According to DFT-HSE06, InCo (space group #221) (remark: doubtful) has an E_form of 0.1 eV atom⁻¹.
According to rVV10, Sn2CdI6 (space group #12) (-1% [100] uniaxial strain) has an atomic volume of 40 Å³/atom.
At the DFT (LDA) level, Al4Co (space group #139) (+1.12% [110]/[001] shear strain) shows a density of states N(E) averaged over approximately EF ± 0.2 eV of 0.427 states/eV per atom.
At the r2SCAN+D3(BJ) level, PtSn3S6Se2 (space group #156) (-1.2% [11-20] uniaxial strain) shows an elastic strain energy of 1.331 meV atom⁻¹ and a uniaxial stress (tension positive) of -1.568 GPa.
According to DFT-r2SCAN, TaW2B6 (space group R-3m) (-1.5% uniaxial strain along [11-20], other dimensions held) has a lowest Γ-point phonon frequency excluding acoustic modes (imaginary reported as negative) of 101.2 cm⁻¹.
According to PET-OMAD-S (machine-learned potential), PtNiMo2Ti8 (space group #139) (-1.5% isotropic strain within the (100) plane) (remark: without LO-TO splitting) has a highest optical phonon frequency at Γ of 292 cm⁻¹.
At the r2SCAN50 level, ordered InSe0.25S0.75 (space group #8) (-1% isotropic strain within the (100) plane) shows a computed band gap Eg of 3.9 eV.
At the DFT-PBEsol level, Ga3B4P7 (space group #119) (-1% isotropic strain within the (100) plane) (remark: doubtful: the gap is so narrow that the bands may be crossed or inverted) shows a computed smallest direct gap of 0.081 eV.